Calculated properties

Formula  Symmetry  System  observed  Functional  Remark  Result
ordered MgSe0.75S0.25  R-3m  -  -  r²SCAN+rVV10  -  bulk modulus 71 GPa
ZrNH  F-43m  -  -  r2SCAN  -  density 5.62 g/cm³; energy above competing phases 29 meV/atom; cohesive energy 5.56 eV/atom
Pt2ThS4  I4_1/a  -  -  r2SCAN  -  bulk modulus 110 GPa
KUS3  Pnma  -  -  r²SCAN with independent particles and HSE06's gap, at long wavelengths  -  long-wave birefringence by independent particles 0.149; long-wave refractive index by independent particles 2.34
Li2Zr3Pt2AuIn3  I-4m2  -  -  HSEsol  -  static dielectric constant 22.7
Ca5Hg6O11  Cmcm  -  -  r²SCAN0  without LO-TO splitting  highest zone-center phonon 777 cm-1
Hf4AsN4Br2  P6_3/mmc  -  -  r²SCAN+D4, with independent particles  -  film's extinction coefficient k at 248 nm 1.44; film's refractive index n at 248 nm 2.82
AlHf3S6  I41/amd  -  -  r²SCAN+rVV10, from the optical spectrum  -  plasma energy of the free electrons 2.13 eV
beta-hafnium molybdate  C2/c  -  -  HSE06  -  magnetic moment 0.00 μB/atom
MgHf3C2N2  R-3m  -  -  r2SCAN  -  formation energy -1.34 eV/atom
Rb3Cu5Se5  P4/nmm  -  -  r²SCAN+rVV10  -  density 5.51 g/cm³; energy above competing phases 35 meV/atom; cohesive energy 3.47 eV/atom; states at Fermi level 0.51 per eV per atom
La2Pd11Ga3Th4O10  P4mm  -  -  r2SCAN  -  volume 15.7 Å³/atom
NiAs-type MgSe  P63/mmc  -  -  r²SCAN+rVV10  -  shear modulus 39 GPa; Young's modulus 98 GPa
K4CuIn5Se10  P-1  -  -  r²SCAN+rVV10  -  density 4.68 g/cm³; energy above competing phases 40 meV/atom; cohesive energy 3.36 eV/atom
Ba2Ca2Sb2O  I4/mmm  -  -  perturbation theory for the dielectric response (r²SCAN)  -  electronic permittivity behind the polarons 8.00
TlVCl6  C2/c  -  -  r²SCAN+rVV10  -  bulk modulus 22 GPa
BiSbTe3  P2_1/m  temperature: 300  BiSbTe3 (R-3m): thermal conductivity = 0.6 W/(m K) (single crystal, in the basal plane, 298 K, lattice part, p-type)  r²SCAN+rVV10  -  lattice thermal conductivity in its best direction at 300 K by the Boltzmann equation in r2SCAN 1.85 W/(m K); mean lattice thermal conductivity with one isotope of each element at 300 K by the Boltzmann equation in r2SCAN 1.33 W/(m K); share of the heat-carrying phonons' scattering that is by four-phonon collisions at 300 K by the Boltzmann equation in r2SCAN 8.1 %; free path beyond which half of the heat is carried at 300 K by the Boltzmann equation in r2SCAN 28.2 nm; lattice thermal conductivity along a at 300 K by the Boltzmann equation in r2SCAN 1.60 W/(m K); lattice thermal conductivity along b at 300 K by the Boltzmann equation in r2SCAN 1.85 W/(m K)
CuBe4CoO6  R-3m  -  -  r²SCAN+U  -  formation energy -2.37 eV/atom
BaWO3  Pm-3m  -  -  r²SCAN+rVV10  -  volume 13.2 Å³/atom
BiVO3  P21/c  -  -  r²SCAN+U  -  density 8.51 g/cm³
BaSrMg2Zn2P4  P2_1/m  -  -  HSE06  -  highest vibration at Γ, without the longitudinal shift, in HSE06 396 cm⁻¹; strength of the strongest infrared line in HSE06 775 km/mol per formula unit; strength per volume of all the infrared lines in HSE06 23.98 km/mol per Å³; share of the strongest infrared line in the strength of all, in HSE06 15 %; frequency of the strongest infrared line in HSE06 192 cm⁻¹
NaCu3O2  Ibam  -  -  r2SCAN  -  density 5.35 g/cm³; cohesive energy 3.85 eV/atom
PdAu3H  R-3m  -  -  G₀W₀@r²SCAN  -  lifetime of electrons at 2 eV by G0W0 13.5 fs; inelastic mean free path of electrons at 2 eV by G0W0 16.7 nm; inelastic mean free path of electrons at 5 eV by G0W0 2.7 nm; lifetime of holes at 2 eV by G0W0 16.5 fs; inelastic mean free path of holes at 2 eV by G0W0 4.3 nm
nitrosonium hexafluorophosphate  Pa-3  -  -  BSE on r²SCAN  -  linear dichroism of the O K edge 0.00 Mb; depth of the O K edge's first peak under the conduction band by the Bethe-Salpeter equation 8.5 eV
GdAlTeO6  P-31c  -  -  r2SCAN  -  shear modulus 81 GPa; Young's modulus 208 GPa
YHfTaB6  P6mm  spin-orbit: if heavy  -  the bands' velocities (r²SCAN, with PBEsol's spin-orbit correction)  -  plasma energy in r2SCAN 3.75 eV
LiSr4B3P6 (110)  Im-3m  -  -  r2SCAN  may be polar  surface energy 0.74 J/m2
magnesium orthosilicate  P-3m1  -  Mg2SiO4 (forsterite, Pnma): thermal conductivity = 3.3 W/(m K) (ceramic)  Boltzmann equation in the hybrid HSE06  -  share of the lattice thermal conductivity that is tunnelling between modes at 300 K by the Boltzmann equation in HSE06 6.00 %; ratio of the best direction's lattice thermal conductivity to the worst's at 300 K by the Boltzmann equation in HSE06 2.52; lattice thermal conductivity in its worst direction at 300 K by the Boltzmann equation in HSE06 5.09 W/(m K); mean width of the phonons, as a share of their frequency, in HSE06 at 300 K 1.6 %; mean lattice thermal conductivity in HSE06 at 300 K 7.67 W/(m K)
silver metagermanate  P-1  -  -  r2SCAN  -  bulk modulus 73 GPa
Nb2Ga3Al5Si2  P321  -  -  PBEsol  -  volume 15.5 Å³/atom
YBiGaSbO7  Ima2  -  -  HSE06  -  calculated band gap 4.17 eV
CsYSnS4  P-1  -  -  r²SCAN, on the structure from HSEsol  -  electronic permittivity in r2SCAN 4.54